Simulation summary

Task: estimate the r²SCAN+D3(BJ) result for Y3Pd2In3 (P-62m) (-1.6% biaxial strain in the (0001) plane).
Answer: average volume per atom 22.6 Å³/atom

Q: What does HSE06+D3 give for AgInP2SeS5 (P1)?
A: The calculated energy band gap is 2.20 eV.